formula	symmetry	method	remark	calculated band gap [eV]	experimental value
Y2TiSnO7	Imma	HSE06	-	4.62	-
orthorhombic MgPtIn2	Cmcm	r2SCAN	-	0.00	-
monoclinic KMgInP2	C2/m	HSE06	-	1.82	-
C16H12F3NO2	P-1	HSE06	-	2.45	-
Nb2MoO8	P1	GW (G0W0@r2SCAN)	-	3.67	-
monoclinic Nb3WSe8	Cm	HSE06	-	0.24	-
tetragonal La2MgZn4Ga3	P-4m2	r2SCAN	-	0.00	-
LaBe3As3	Pnma	HSE06	-	0.00	-
orthorhombic platinum(IV) selenide	Cmcm	r2SCAN	-	0.00	PtSe2 (1T, P-3m1): band gap 0.62 eV (film, bilayer, scanning tunneling spectroscopy)
orthorhombic Ba2TaN3	Cmce	r2SCAN	-	2.28	-
phenacite-type germanium(IV) nitride	-	HSE06	-	3.70	-
orthorhombic NbNi5Pt6	Cmmm	r2SCAN	-	0.00	-
monoclinic Ce2Sm2C2Br2Cl3	C2/m	HSE06	4f levels left out	0.00	-
trigonal CdNpTiO6	P-31c	r2SCAN	-	1.73	-
monoclinic GaSnF5	C2/c	HSE06	-	4.96	-
monoclinic C10H20N2NiS4	P2_1/c	HSE06	-	3.50	-
CaWB4	P6/mmm	r2SCAN	-	0.00	-
triclinic titanium niobate	P1	HSE06	-	3.63	-
Na3NdAc2Se6	C2/m	HSE06	4f levels left out	2.85	-
orthorhombic K2TlCdF5	Immm	HSE06	-	6.01	-
orthorhombic SrZn2Al4	Cmmm	r2SCAN	-	0.00	-
monoclinic Ca3In2Ga4	C2/m	r2SCAN	-	0.00	-
LiHg2Br5	P1	r2SCAN+rVV10	-	2.33	-
monoclinic Sc6CO3N2	C2/m	HSE06	-	0.00	-